Simulation summary

Calculations on AgGa3P2Se2 (P-4m2) with PBEsol yield an electron effective mass m* of 0.07 mₑ. Calculations on B$_{2}$Rh$_{2}$Sr (Fddd, no. 70) with PBEsol+DMFT yield a theoretical E$_{g}$ of 0.00 eV. With MACE-MPA-0 (machine-learned potential), we obtain for PbSe2 (Pnnm) a cell volume per atom of 32.5 Å^3/atom. Calculations on MnNi4Cu3 (P4/mmm) with PET-OMat-S (machine-learned potential) yield a G$_{VRH}$ of 69.68 GPa, a Young's modulus (Voigt–Reuss–Hill average) of 176.5 GPa, a C$_{11}$ of 177.7 GPa, a C$_{12}$ of 88.08 GPa, a C$_{13}$ of 107.8 GPa and a C$_{33}$ of 171.6 GPa. Calculations on SrCaGe2N2 (P4mm) (1 + 1 superlattice) with optB88-vdW yield a density of states within about 0.4 eV of the Fermi energy of 0.188 states/eV per atom, a G$_{VRH}$ of 38.84 GPa, a Young's modulus (Voigt–Reuss–Hill average) of 97.94 GPa, a maximum phonon frequency at Γ (simulation cell) of 688.9 cm-1, a Poisson's ratio (Hill) of 0.261 and an isotropic aggregate V$_{P}$ of 5.093 km/s. With r2SCAN-L, we obtain for N$_{2}$NbTa (Pmma, no. 51) (3 + 3 superlattice) a density of states within about 0.4 eV of the Fermi energy of 0.186 states/eV per atom. With PBEsol, we obtain for CaFe$_{2}$Ni$_{3}$ (P6/mmm, no. 191) a formation energy per atom of -0.01 eV/atom. With MS-PBEl, we obtain for ScTi2Co (P21/m) (remark: doubtful: it includes the strain energy of another functional's geometry) a formation energy per atom of -0.16 eV/atom. With r2SCAN, we obtain for As$_{2}$CuMgY (P3m1, no. 156) (remark: doubtful) an incompressibility of 71 GPa. With BEEF-vdW, we obtain for Co$_{4}$Ir$_{2}$MoNb (Pm, no. 6) (1 + 1 superlattice) a formation energy per atom of -0.20 eV/atom. With LAK, we obtain for N$_{2}$TaVZr$_{2}$ (P4mm, no. 99) (remark: doubtful: it includes the strain energy of another functional's geometry) a formation energy per atom of -1.25 eV/atom. With HSE06, we obtain for rock-salt SrO (Fm-3m) a formation energy per atom of -2.80 eV/atom. Experiment gives it a formation enthalpy of -592 kJ/mol (298 K). With r2SCAN, we obtain for Hf$_{4}$SnZn (P4/mmm, no. 123) (1 + 1 superlattice) a density of 11.90 g/cm³, an average nearest-neighbor distance ⟨d$_{NN}$⟩ of 2.996 angstrom, a unit cell dimension a of 3.201 angstrom, a c of 12.22 angstrom, a mean Sn–neighbor distance (14 nearest neighbors) of 3.359 angstrom and a mean Zn–neighbor distance (14 nearest neighbors) of 3.106 angstrom. Calculations on ScSbIn2O6 (R3) (1 + 1 superlattice) with MACE-MPA-0 (machine-learned potential) yield an incompressibility of 119 GPa. With PBEsol, we obtain for GeScBiS2Te2 (Imm2) (1 + 1 superlattice) a cell volume per atom of 27.0 Å^3/atom. With PBEsol, we obtain for Cu3Ni3C2 (R32) (1 + 1 superlattice) a cell volume per atom of 10.1 Å^3/atom. With HISS, we obtain for Cu$_{3}$FeS$_{4}$ (P$\bar{4}$3m, no. 215) a net magnetization of 0.38 μ_B/atom. With r2SCAN+SOC, we obtain for Ba2Ca2Mg3Cd (Cmm2) (2 + 2 superlattice) a formation energy per atom of -0.11 eV/atom. With HSE06, we obtain for Cr$_{2}$LuO$_{8}$Y (I$\bar{4}$m2, no. 119) (1 + 1 superlattice) a net magnetization of 0.17 μ_B/atom. With SCAN, we obtain for NaCuMnTeSe (P3m1) (1 + 1 superlattice) a maximum atom-resolved spin moment of 4.276 Bohr magnetons. With PBEsol, we obtain for CuPdSn (I4/mmm, no. 139) a θ$_{D}$ from the mean sound velocity of 260.9 K. With r2SCAN+D3(BJ)-ATM, we obtain for AuCuF$_{2}$S$_{2}$ (P2/c, no. 13) (2 + 2 superlattice) a formation energy per atom of -0.72 eV/atom. Calculations on CoHfNiZr (Amm2, no. 38) with SevenNet-0 (machine-learned potential) yield a G$_{VRH}$ of 15.98 GPa, a Young's modulus (Voigt–Reuss–Hill average) of 46.14 GPa, a Poisson's ratio (Hill) of 0.443, an isotropic aggregate V$_{P}$ of 3.996 km/s, a transverse elastic wave velocity in the polycrystal of 1.274 km/s and a θ$_{D}$ from the mean sound velocity of 170.2 K. Calculations on Ge$_{2}$HfTa$_{2}$Zr (I4mm, no. 107) with r2SCAN yield a formation energy per atom of -0.67 eV/atom.